Compound; System; Theory; Remark; Result
Si0.5Ge0.5(100)(2×1) with two H per dimer (one on each atom); etch step (*GeH)(*Si)2SiH + F2(g) → (*Si)2SiHF + *GeHF (F2 breaking the Si-Ge dimer bond), central Si, starting bonds to H/Si/Si/Ge = 1.49/2.35/2.36/2.46 Å, dissociation of the 2.46 Å bond, 1.22 nm² per cell; r2SCAN+rVV10; one random arrangement of the alloy; Δμ per cell along the outward normal (final minus initial surface, any gaseous product removed) -0.22 e Å
H-Ge(100) surface (2×1, 1 H on each dimer atom); etch step (*Ge)2(*GeH)GeCl + HCl(g) → (*Ge)(*GeH)GeCl2 + *GeH (HCl breaking the Ge-Ge back bond), simulation box with 1.28 nm² in-plane area; r2SCAN+rVV10; -; "Δμ_z per cell (TS − initial surface, z pointing out of the surface) -0.16 e Å; partial atomic charge (Hirshfeld) of the reacting Cl in the transition structure -0.25 e; partial atomic charge (Hirshfeld) of the reacting H in the transition structure -0.04 e; change in surface-normal dipole per cell with products adsorbed vs. the pre-reaction surface (outward positive) -0.16 e Å"
otherwise hydrogen-terminated Si(001)-2×1 surface; reaction GeH3SiH3(g) → GeH3* + SiH3* (dissociative adsorption) at the two atoms of one dimer (bare Si and bare Si), simulation box cross-sectional area: 2.36 nm2; r2SCAN+rVV10; -; "change in the supercell dipole moment along the outward surface normal from the pre-reaction surface to the TS -0.02 e Å; Hirshfeld (stockholder) charge of the reacting Ge atom in the transition structure 0.15 e; outward dipole moment change of the cell, from the pre-step surface to the adsorbed products 0.05 e Å"